DFT results

DD-PBE0 on HSE06 geometries run on 4H-silicon carbide, (Sc_Si + C_Si) complex, 4H polytype, charge 0, spin 1/2, on the hexagonal site of Si and the quasi-cubic site of Si, about Cs symmetry, nucleus: C with 1 C at 1.41 Å, 2 Si at 1.91 Å and 1 Sc at 2.23 Å, 3.31 Å from the atom with the most spin finished: ¹³C Fermi contact term a = 6.66 MHz, b(¹³C) (where A∥ = a + 2b) = 5.89 MHz, spin density integrated over the atom's Voronoi cell = 0.054 electrons